Computed values

trigonal AgLi₂LaP₂ (space group #164), uniaxial strain ε = -1.5% along [0001] by r²SCAN => strain energy 1.554 meV atom⁻¹, applied uniaxial stress (σ > 0 for tension) -1.826 GPa
MgZnPb2As4 (space group I-4), -1.2% uniaxial strain along [100] by PET-OMat-S (machine-learned potential) => strain energy 0.348 meV atom⁻¹, applied uniaxial stress (σ > 0 for tension) -0.342 GPa
GaAl3AsSb3 (space group P3m1), -1.2% uniaxial strain along [0001] by PET-OMAD-S (machine-learned potential) => strain energy 1.229 meV atom⁻¹, applied uniaxial stress (σ > 0 for tension) -1.169 GPa
tetragonal Ag₂HgSnS₄ (space group #121), uniaxial strain ε = -0.5% along [001] by MACE-MPA-0 (machine-learned potential) => strain energy 0.039 meV atom⁻¹, applied uniaxial stress (σ > 0 for tension) -0.092 GPa
SrCaZn2Cl8 (space group I-4), +3.6% shear strain between [001] and [110] by PBEsol => strain energy 1.240 meV atom⁻¹, τ_shear 0.465 GPa
InSiTe3 (space group P-31m), +2.4% biaxial strain in the (0001) plane by LDA => strain energy 9.510 meV atom⁻¹, average of the two in-plane principal stresses (tension taken as positive) 2.098 GPa
A15 Nb₃Ir, (001) in-plane biaxial strain of -0.5% by MACE-MPA-0 (machine-learned potential) => strain energy 1.053 meV atom⁻¹, average of the two in-plane principal stresses (tension taken as positive) -1.950 GPa
orthorhombic IrAsTe (space group #31), (100) in-plane biaxial strain of +2% by SCAN0 => strain energy 15.18 meV atom⁻¹, average of the two in-plane principal stresses (tension taken as positive) 6.250 GPa
trigonal Ga₅Al₃TeSe₇ (space group #156), (0001) in-plane biaxial strain of -1.5% by r²SCAN+D3(BJ) => strain energy 4.423 meV atom⁻¹, average of the two in-plane principal stresses (tension taken as positive) -1.911 GPa
tetragonal BeO (beryllia) (space group #136), uniaxial strain ε = -0.5% along [001] by Tersoff (force field) => strain energy 0.292 meV atom⁻¹, applied uniaxial stress (σ > 0 for tension) -2.357 GPa
cubic MnRh₂Ga (space group #225), uniaxial strain ε = +0.75% along [001] by MACE-MPA-0 (machine-learned potential) => strain energy 0.324 meV atom⁻¹, applied uniaxial stress (σ > 0 for tension) 0.974 GPa
cubic BeO₂ (beryllium peroxide) (space group #205), (001) in-plane biaxial strain of +1% by PBEsol => strain energy 1.506 meV atom⁻¹, average of the two in-plane principal stresses (tension taken as positive) 3.634 GPa
orthorhombic Fr₃CsPt₂H₄ (space group #38), (100) in-plane biaxial strain of +1.5% by r²SCAN-L => strain energy 0.842 meV atom⁻¹, average of the two in-plane principal stresses (tension taken as positive) 0.481 GPa
hexagonal Ni₂SnSb (space group #187), (0001) in-plane biaxial strain of -1.2% by MACE-MPA-0 (machine-learned potential) => strain energy 3.262 meV atom⁻¹, average of the two in-plane principal stresses (tension taken as positive) -2.486 GPa
Sn3Ge8Si (space group P3m1), +4.5% shear strain between [11-20] and [0001] by PET-MAD-S 1.6 (machine-learned potential) => strain energy 4.507 meV atom⁻¹, τ_shear 1.276 GPa
Na2LiAg3C6 (space group R32), +1.5% uniaxial strain along [11-20] by PBEsol => strain energy 0.159 meV atom⁻¹, applied uniaxial stress (σ > 0 for tension) 0.181 GPa